Relaxed structures from a DFT study of interstitial Ge at the 90° Shockley partial in Ge (Fd-3m)

They can include metastable forms and reference structures, such as a clean host or a free molecule. Learned potentials proposed many of the starting structures, and made any amorphous part.

The defect in the dipole's cell (Ge577, charge +1), relaxed in r2SCAN:
577
Lattice="19.6666 -19.7399 -0.006 21.9507 19.7399 -0.0039 0 0 16.0607" pbc="T T T"
Ge 17.294 -16.023 0.044
Ge 17.184 -13.561 0.018
Ge 24.106 -13.561 0.032
Ge 19.496 -12.742 0.019
Ge 26.373 -12.692 0.03
Ge 12.447 -10.299 0.011
Ge 7.804 -6.958 0.036
Ge 10.132 -6.05 0.034
Ge 36.929 2.89 0.026
Ge 32.075 3.428 0.005
Ge 32.073 5.989 0.011
Ge 34.4 6.932 0.01
Ge 27.416 9.45 -0.003
Ge 29.757 10.275 0.014
Ge 22.718 12.743 0.011
Ge 18.104 13.57 -0.004
Ge 25.031 13.561 0.027
Ge 18.009 16.023 0.018
Ge 20.28 16.866 0.043
Ge 21.946 -16.858 0.07
Ge 10.122 -3.526 0.059
Ge 5.287 -2.874 0.09
Ge 39.612 -0.412 0.094
Ge 37.236 0.428 0.073
Ge 9.044 3.031 0.111
Ge 4.548 3.726 0.085
Ge 24.931 16.024 0.06
Ge 4.957 -0.412 0.24
Ge 2.608 0.421 0.156
Ge 9.496 0.653 0.535
Ge 32.174 -0.141 1.275
Ge 11.865 0.67 1.492
Ge 16.433 -0.416 1.781
Ge 29.775 -10.217 1.949
Ge 27.544 -3.763 1.941
Ge 20.748 -3.706 1.931
Ge 13.723 -3.635 1.898
Ge 29.859 -3.066 1.942
Ge 16.121 -2.867 1.904
Ge 23.073 -2.867 1.94
Ge 29.922 -0.613 1.907
Ge 23.318 -0.409 1.915
Ge 18.786 0.413 1.861
Ge 25.649 0.427 1.924
Ge 19.091 2.866 1.906
Ge 26.039 2.87 1.949
Ge 12.308 3.052 1.865
Ge 21.423 3.706 1.929
Ge 14.62 3.759 1.885
Ge 14.679 6.199 1.926
Ge 16.977 7.006 1.939
Ge 10.124 7.108 1.944
Ge 13.666 -13.583 2.03
Ge 20.664 -13.564 2.032
Ge 15.996 -12.749 2.023
Ge 22.957 -12.736 2.033
Ge 15.965 -10.275 1.995
Ge 22.909 -10.28 1.996
Ge 18.293 -9.459 1.989
Ge 11.286 -9.435 2.022
Ge 25.199 -9.441 1.993
Ge 32.08 -7.081 1.952
Ge 18.32 -6.993 1.957
Ge 25.205 -6.997 1.965
Ge 11.301 -6.923 2.03
Ge 6.594 -6.154 2.047
Ge 20.646 -6.169 1.958
Ge 27.505 -6.199 1.95
Ge 34.323 -6.152 1.963
Ge 13.657 -6.121 1.951
Ge 34.238 -3.679 1.967
Ge 36.52 -2.889 2.024
Ge 28.445 3.636 1.958
Ge 35.715 3.684 2.039
Ge 28.537 6.118 1.983
Ge 21.543 6.169 1.954
Ge 7.854 6.26 2.049
Ge 30.906 6.892 2.014
Ge 23.873 6.994 1.969
Ge 30.921 9.409 2.019
Ge 16.998 9.455 1.963
Ge 23.911 9.46 1.991
Ge 12.435 10.243 1.952
Ge 19.293 10.287 1.978
Ge 26.241 10.274 2.006
Ge 19.255 12.745 2.002
Ge 26.22 12.748 2.03
Ge 21.552 13.568 2.018
Ge 21.447 16.027 2.046
Ge 18.486 -16.848 2.057
Ge 20.779 -16.021 2.066
Ge 6.518 -3.678 2.083
Ge 8.834 -2.772 2.103
Ge 1.482 -0.421 2.141
Ge 36.199 -0.443 2.131
Ge 40.749 0.426 2.095
Ge 33.366 2.818 2.109
Ge 5.698 2.895 2.102
Ge 7.918 3.828 2.106
Ge 23.741 16.853 2.069
Ge 6.072 0.443 2.268
Ge 8.445 -0.328 2.469
Ge 33.916 0.452 2.734
Ge 12.924 -0.313 3.577
Ge 15.318 0.425 3.763
Ge 17.266 -3.702 3.922
Ge 19.622 -2.878 3.935
Ge 12.555 -2.764 3.896
Ge 19.893 -0.42 3.886
Ge 26.728 -0.418 3.938
Ge 22.234 0.427 3.927
Ge 15.666 2.872 3.886
Ge 22.549 2.881 3.942
Ge 17.982 3.698 3.913
Ge 11.261 3.937 3.897
Ge 18.091 6.16 3.944
Ge 11.264 6.339 3.939
Ge 13.579 7.042 3.938
Ge 17.189 -13.558 4.034
Ge 24.11 -13.557 4.046
Ge 19.501 -12.738 4.034
Ge 26.376 -12.687 4.044
Ge 12.45 -10.291 4.03
Ge 19.458 -10.276 4.002
Ge 26.338 -10.253 4.004
Ge 14.788 -9.455 3.999
Ge 21.768 -9.45 3.999
Ge 28.628 -9.44 3.961
Ge 7.803 -6.956 4.05
Ge 14.816 -6.97 3.965
Ge 21.79 -6.989 3.971
Ge 28.621 -7.021 3.959
Ge 30.938 -6.317 3.953
Ge 17.167 -6.169 3.959
Ge 24.097 -6.154 3.971
Ge 10.132 -6.048 4.049
Ge 30.935 -3.914 3.959
Ge 24.189 -3.696 3.951
Ge 26.502 -2.875 3.951
Ge 29.066 0.351 3.957
Ge 29.591 2.783 3.978
Ge 24.909 3.708 3.962
Ge 32.062 6.048 4.049
Ge 25.026 6.173 3.979
Ge 34.403 6.944 4.037
Ge 20.402 6.993 3.961
Ge 27.381 6.969 3.995
Ge 13.578 9.463 3.959
Ge 20.438 9.455 3.983
Ge 27.415 9.452 4.013
Ge 15.86 10.298 3.958
Ge 22.75 10.279 3.999
Ge 29.756 10.278 4.028
Ge 15.819 12.746 3.97
Ge 22.719 12.742 4.022
Ge 18.104 13.57 4.009
Ge 25.032 13.56 4.039
Ge 18.004 16.022 4.041
Ge 21.949 -16.856 4.079
Ge 17.3 -16.019 4.058
Ge 10.121 -3.525 4.074
Ge 33.156 -2.986 4.061
Ge 5.289 -2.874 4.1
Ge 39.664 -0.413 4.112
Ge 2.615 0.422 4.149
Ge 37.316 0.418 4.126
Ge 36.942 2.878 4.057
Ge 9.043 3.031 4.126
Ge 32.054 3.527 4.084
Ge 4.551 3.728 4.097
Ge 24.934 16.023 4.07
Ge 20.281 16.862 4.053
Ge 4.961 -0.412 4.242
Ge 32.699 -0.642 4.626
Ge 9.494 0.653 4.55
Ge 11.861 0.67 5.507
Ge 30.358 -0.625 5.757
Ge 16.432 -0.414 5.8
Ge 20.76 -3.7 5.948
Ge 13.721 -3.631 5.914
Ge 16.119 -2.864 5.92
Ge 23.351 -0.404 5.939
Ge 18.786 0.415 5.884
Ge 19.091 2.868 5.923
Ge 12.307 3.051 5.88
Ge 21.423 3.708 5.949
Ge 14.618 3.759 5.899
Ge 14.678 6.2 5.941
Ge 16.975 7.011 5.947
Ge 13.681 -13.582 6.047
Ge 20.672 -13.557 6.046
Ge 16.004 -12.741 6.037
Ge 22.964 -12.728 6.047
Ge 15.972 -10.269 6.01
Ge 22.918 -10.271 6.011
Ge 29.775 -10.218 5.965
Ge 18.299 -9.453 6.005
Ge 11.288 -9.425 6.04
Ge 25.209 -9.429 6.007
Ge 32.083 -7.077 5.967
Ge 18.327 -6.988 5.972
Ge 25.225 -6.983 5.981
Ge 11.301 -6.916 6.046
Ge 20.654 -6.163 5.974
Ge 27.524 -6.175 5.966
Ge 34.363 -6.245 6
Ge 13.657 -6.117 5.967
Ge 34.314 -3.819 6.033
Ge 27.581 -3.735 5.958
Ge 29.896 -3.021 5.952
Ge 23.09 -2.86 5.959
Ge 25.694 0.428 5.965
Ge 26.057 2.875 5.971
Ge 28.463 3.649 5.998
Ge 28.539 6.129 6.008
Ge 21.542 6.171 5.97
Ge 30.9 6.927 6.048
Ge 23.873 6.994 5.988
Ge 10.123 7.107 5.959
Ge 30.918 9.432 6.043
Ge 16.996 9.461 5.965
Ge 23.911 9.46 6.008
Ge 12.431 10.247 5.967
Ge 19.294 10.283 5.99
Ge 26.241 10.273 6.023
Ge 19.259 12.738 6.012
Ge 26.219 12.747 6.045
Ge 21.555 13.565 6.029
Ge 18.502 -16.846 6.068
Ge 20.791 -16.015 6.078
Ge 6.593 -6.152 6.062
Ge 6.516 -3.676 6.097
Ge 36.539 -2.891 6.053
Ge 8.832 -2.772 6.118
Ge 1.522 -0.419 6.147
Ge 40.812 0.434 6.096
Ge 33.4 2.782 6.089
Ge 5.696 2.895 6.116
Ge 35.718 3.686 6.058
Ge 7.915 3.828 6.12
Ge 7.853 6.26 6.064
Ge 21.453 16.022 6.055
Ge 23.747 16.852 6.079
Ge 36.239 -0.43 6.158
Ge 6.065 0.442 6.28
Ge 33.887 0.357 6.414
Ge 8.44 -0.328 6.482
Ge 12.918 -0.312 7.592
Ge 15.31 0.427 7.777
Ge 17.269 -3.698 7.934
Ge 19.625 -2.873 7.947
Ge 12.553 -2.763 7.911
Ge 19.906 -0.416 7.904
Ge 26.917 -0.401 7.911
Ge 29.366 0.296 7.904
Ge 22.256 0.426 7.945
Ge 15.663 2.874 7.901
Ge 17.978 3.703 7.926
Ge 11.258 3.935 7.912
Ge 17.202 -13.55 8.047
Ge 19.511 -12.73 8.048
Ge 12.458 -10.281 8.043
Ge 19.467 -10.268 8.016
Ge 26.342 -10.247 8.019
Ge 14.795 -9.447 8.013
Ge 21.777 -9.441 8.014
Ge 28.631 -9.431 7.976
Ge 14.82 -6.964 7.979
Ge 21.804 -6.98 7.985
Ge 28.632 -7.01 7.974
Ge 30.946 -6.297 7.969
Ge 17.17 -6.165 7.973
Ge 24.114 -6.141 7.984
Ge 30.967 -3.893 7.967
Ge 24.222 -3.681 7.964
Ge 33.21 -3.007 8.045
Ge 26.539 -2.843 7.962
Ge 29.664 2.768 7.981
Ge 22.557 2.882 7.958
Ge 24.919 3.706 7.98
Ge 18.088 6.164 7.955
Ge 25.027 6.173 7.998
Ge 11.262 6.336 7.954
Ge 13.576 7.042 7.953
Ge 20.4 6.995 7.976
Ge 27.382 6.968 8.018
Ge 34.419 6.958 8.048
Ge 13.578 9.462 7.973
Ge 20.437 9.455 7.998
Ge 27.415 9.453 8.034
Ge 15.874 10.262 7.985
Ge 22.749 10.28 8.014
Ge 29.752 10.291 8.049
Ge 15.847 12.693 8.006
Ge 22.72 12.743 8.037
Ge 18.118 13.557 8.024
Ge 21.951 -16.854 8.096
Ge 17.319 -16.011 8.069
Ge 24.112 -13.554 8.061
Ge 26.378 -12.683 8.06
Ge 7.8 -6.947 8.069
Ge 10.13 -6.045 8.065
Ge 10.119 -3.523 8.09
Ge 5.289 -2.875 8.116
Ge 39.738 -0.412 8.101
Ge 37.429 0.433 8.093
Ge 36.971 2.882 8.063
Ge 9.041 3.03 8.14
Ge 32.105 3.54 8.062
Ge 4.552 3.73 8.113
Ge 32.086 6.055 8.052
Ge 25.032 13.562 8.055
Ge 18.031 16.008 8.05
Ge 24.933 16.024 8.085
Ge 20.303 16.857 8.067
Ge 2.621 0.424 8.173
Ge 32.774 -0.618 8.348
Ge 4.964 -0.412 8.263
Ge 9.486 0.651 8.567
Ge 11.856 0.668 9.525
Ge 16.426 -0.413 9.81
Ge 13.721 -3.631 9.929
Ge 16.119 -2.864 9.933
Ge 30.547 -0.621 9.896
Ge 23.414 -0.408 9.936
Ge 18.777 0.419 9.888
Ge 25.792 0.408 9.943
Ge 19.087 2.873 9.935
Ge 12.305 3.049 9.896
Ge 14.615 3.758 9.915
Ge 16.016 -12.731 10.049
Ge 15.978 -10.262 10.023
Ge 22.922 -10.267 10.026
Ge 29.776 -10.22 9.978
Ge 18.304 -9.448 10.018
Ge 25.213 -9.422 10.022
Ge 32.084 -7.077 9.98
Ge 18.331 -6.983 9.985
Ge 25.235 -6.973 9.996
Ge 34.37 -6.26 10.008
Ge 20.658 -6.159 9.985
Ge 27.536 -6.154 9.979
Ge 13.658 -6.116 9.981
Ge 34.318 -3.84 10.031
Ge 20.764 -3.696 9.955
Ge 27.611 -3.707 9.972
Ge 29.939 -3.001 9.975
Ge 23.095 -2.858 9.962
Ge 36.549 -2.908 10.048
Ge 33.45 2.773 10.042
Ge 26.083 2.863 9.979
Ge 28.493 3.614 9.999
Ge 21.42 3.711 9.959
Ge 28.552 6.106 10.018
Ge 14.677 6.199 9.956
Ge 21.539 6.174 9.985
Ge 30.907 6.922 10.048
Ge 16.979 6.996 9.969
Ge 23.869 6.998 10.001
Ge 10.122 7.106 9.973
Ge 17.005 9.44 9.992
Ge 23.908 9.463 10.024
Ge 12.431 10.248 9.98
Ge 19.297 10.28 10.009
Ge 26.238 10.278 10.04
Ge 19.266 12.735 10.031
Ge 21.559 13.565 10.048
Ge 18.503 -16.845 10.086
Ge 20.791 -16.014 10.097
Ge 13.698 -13.569 10.056
Ge 20.674 -13.555 10.062
Ge 22.966 -12.726 10.063
Ge 11.289 -9.424 10.052
Ge 11.301 -6.916 10.06
Ge 6.591 -6.151 10.082
Ge 6.513 -3.675 10.117
Ge 8.83 -2.772 10.136
Ge 36.383 -0.439 10.093
Ge 34.104 0.374 10.051
Ge 40.813 0.434 10.124
Ge 5.694 2.895 10.133
Ge 35.743 3.703 10.061
Ge 7.915 3.827 10.136
Ge 7.852 6.258 10.079
Ge 30.92 9.429 10.053
Ge 26.216 12.751 10.063
Ge 21.462 16.022 10.074
Ge 23.752 16.853 10.098
Ge 1.522 -0.418 10.173
Ge 6.06 0.441 10.303
Ge 8.435 -0.328 10.503
Ge 12.919 -0.313 11.608
Ge 32.76 -0.536 11.789
Ge 15.312 0.426 11.792
Ge 17.271 -3.698 11.947
Ge 12.554 -2.764 11.927
Ge 19.904 -0.417 11.896
Ge 29.352 0.283 11.917
Ge 22.252 0.426 11.919
Ge 15.663 2.873 11.916
Ge 17.979 3.7 11.945
Ge 11.258 3.935 11.928
Ge 19.463 -10.271 12.031
Ge 26.34 -10.25 12.033
Ge 14.795 -9.448 12.026
Ge 21.772 -9.446 12.028
Ge 28.631 -9.432 11.987
Ge 14.82 -6.965 11.993
Ge 21.797 -6.984 11.997
Ge 28.631 -7.011 11.985
Ge 30.947 -6.295 11.985
Ge 17.171 -6.165 11.986
Ge 24.105 -6.147 11.997
Ge 30.978 -3.891 11.987
Ge 24.202 -3.688 11.971
Ge 33.209 -2.951 12
Ge 19.626 -2.874 11.956
Ge 26.513 -2.853 11.968
Ge 26.901 -0.41 11.97
Ge 29.671 2.757 12.012
Ge 22.556 2.881 11.962
Ge 32.115 3.52 12.032
Ge 24.918 3.704 11.975
Ge 32.09 6.039 12.044
Ge 18.088 6.162 11.98
Ge 25.028 6.171 12.004
Ge 11.262 6.337 11.969
Ge 13.576 7.042 11.969
Ge 20.4 6.994 11.994
Ge 27.384 6.964 12.019
Ge 27.416 9.449 12.042
Ge 13.576 9.462 11.987
Ge 20.436 9.456 12.019
Ge 15.874 10.256 12.002
Ge 22.747 10.281 12.033
Ge 15.849 12.686 12.015
Ge 18.118 13.557 12.039
Ge 21.947 -16.855 12.116
Ge 17.313 -16.014 12.087
Ge 17.198 -13.552 12.062
Ge 24.11 -13.557 12.077
Ge 19.507 -12.733 12.064
Ge 26.376 -12.685 12.074
Ge 12.458 -10.283 12.055
Ge 7.802 -6.955 12.085
Ge 10.131 -6.048 12.081
Ge 10.119 -3.524 12.106
Ge 5.287 -2.873 12.137
Ge 39.721 -0.411 12.13
Ge 37.405 0.428 12.119
Ge 36.963 2.881 12.074
Ge 4.55 3.728 12.13
Ge 34.418 6.956 12.053
Ge 29.756 10.279 12.064
Ge 22.718 12.744 12.058
Ge 25.03 13.563 12.074
Ge 18.032 16.009 12.056
Ge 24.931 16.026 12.107
Ge 20.301 16.859 12.082
Ge 2.606 0.422 12.204
Ge 9.041 3.03 12.157
Ge 4.955 -0.411 12.288
Ge 9.489 0.652 12.583
Ge 11.859 0.669 13.54
Ge 33.961 0.394 13.714
Ge 16.435 -0.415 13.822
Ge 13.723 -3.634 13.943
Ge 16.122 -2.866 13.947
Ge 23.336 -0.407 13.935
Ge 18.791 0.413 13.898
Ge 25.674 0.424 13.918
Ge 19.091 2.867 13.95
Ge 12.306 3.051 13.911
Ge 14.617 3.758 13.931
Ge 15.971 -10.269 14.038
Ge 22.906 -10.285 14.041
Ge 29.773 -10.219 13.992
Ge 18.298 -9.454 14.033
Ge 25.194 -9.45 14.037
Ge 32.078 -7.079 13.993
Ge 18.325 -6.989 14
Ge 25.198 -7.01 14.01
Ge 34.362 -6.258 14.008
Ge 20.651 -6.165 14
Ge 27.492 -6.217 13.992
Ge 13.657 -6.12 13.996
Ge 27.51 -3.791 13.975
Ge 34.32 -3.831 13.98
Ge 20.756 -3.702 13.97
Ge 29.806 -3.113 13.973
Ge 23.083 -2.864 13.975
Ge 30.187 -0.726 14.039
Ge 33.41 2.783 14.036
Ge 26.055 2.867 13.986
Ge 28.465 3.631 13.994
Ge 21.424 3.706 13.97
Ge 28.544 6.114 14.026
Ge 14.677 6.199 13.972
Ge 21.542 6.17 13.999
Ge 16.976 7.006 13.991
Ge 23.873 6.993 14.013
Ge 10.122 7.106 13.988
Ge 16.998 9.454 14.019
Ge 23.911 9.46 14.038
Ge 12.43 10.245 13.997
Ge 19.293 10.284 14.028
Ge 18.49 -16.849 14.105
Ge 20.781 -16.022 14.115
Ge 13.682 -13.574 14.068
Ge 20.664 -13.565 14.079
Ge 16.005 -12.74 14.064
Ge 22.956 -12.739 14.079
Ge 11.288 -9.432 14.066
Ge 11.301 -6.921 14.075
Ge 6.593 -6.153 14.096
Ge 6.515 -3.676 14.132
Ge 36.544 -2.906 14.052
Ge 36.247 -0.449 14.072
Ge 5.695 2.895 14.149
Ge 35.719 3.698 14.068
Ge 7.852 6.259 14.094
Ge 30.912 6.89 14.058
Ge 30.924 9.408 14.068
Ge 26.241 10.274 14.051
Ge 19.258 12.74 14.051
Ge 26.219 12.748 14.077
Ge 21.553 13.568 14.068
Ge 21.449 16.027 14.095
Ge 23.742 16.854 14.119
Ge 8.832 -2.772 14.152
Ge 1.494 -0.42 14.206
Ge 40.769 0.427 14.165
Ge 7.915 3.827 14.152
Ge 6.063 0.442 14.32
Ge 8.439 -0.328 14.519
Ge 32.415 -0.749 15.102
Ge 12.925 -0.314 15.621
Ge 15.32 0.425 15.805
Ge 33.105 -3.017 15.924
Ge 12.557 -2.765 15.941
Ge 19.895 -0.421 15.921
Ge 28.994 0.308 15.916
Ge 22.237 0.426 15.949
Ge 15.666 2.872 15.931
Ge 11.26 3.937 15.943
Ge 19.454 -10.28 16.047
Ge 26.331 -10.26 16.049
Ge 14.787 -9.46 16.042
Ge 21.763 -9.455 16.044
Ge 28.622 -9.45 16.006
Ge 14.815 -6.973 16.009
Ge 21.783 -6.995 16.015
Ge 28.607 -7.033 16.001
Ge 30.926 -6.338 16.008
Ge 17.166 -6.172 16.003
Ge 24.088 -6.163 16.013
Ge 30.886 -3.938 15.984
Ge 17.267 -3.703 15.964
Ge 24.174 -3.706 15.995
Ge 19.622 -2.879 15.974
Ge 26.481 -2.892 15.988
Ge 26.67 -0.434 15.952
Ge 29.58 2.734 16.009
Ge 22.55 2.88 15.98
Ge 17.983 3.697 15.959
Ge 24.91 3.706 15.993
Ge 18.091 6.159 15.993
Ge 25.027 6.171 16.021
Ge 11.263 6.34 15.984
Ge 13.578 7.042 15.984
Ge 20.402 6.993 16.007
Ge 27.382 6.967 16.033
Ge 13.577 9.462 16.003
Ge 20.437 9.455 16.033
Ge 15.862 10.289 16.025
Ge 22.749 10.279 16.046
Ge 15.823 12.733 16.046
